crystal & symmetry & method & remark & formation energy [eV per atom] \\
\hline
NiPdPt2Fe6 & No. 99 & optB88-vdW & - & -0.07 \\
CoLa4Sb2 & No. 65 & SevenNet-0 (machine-learned potential) & doubtful: it relaxed to a cell whose proportions differ from the given one's by over 8% & -0.70 \\
MnV2Ti2 & No. 139 & hybrid DFT (HSE06) & doubtful: it includes the strain energy of another functional's geometry & 0.19 \\
Cd2ZnSeTe2 & Cmc21 & DFT-PBEsol & - & -0.45 \\
ZnCu2GeTeSe3 & No. 8 & DFT (r2SCAN) & - & -0.37 \\
Cd3Zn2TeSe4 & Cm & DFT (r2SCAN) & - & -0.73 \\
LaPd4Al2 & I4/mmm & rSCAN & doubtful: it includes the strain energy of another functional's geometry & -0.88 \\
V6CrMo3Al2 & I4mm & DFT-PBEsol & - & -0.13 \\